DFT (r2SCAN) predicts that the (103) surface of V2B (I4/mcm) has a workfunction of 4.15 eV. DFT (r2SCAN) gives LaAg4Si2(010) (Cmmm) a workfunction of 3.93 eV. DFT (r2SCAN) predicts that orthorhombic CaNbO3(120) has a workfunction of 2.51 eV. DFT (PBEsol) predicts that the (10-11) surface of AlB2-type MgB2 (P6/mmm) has a workfunction of 3.66 eV.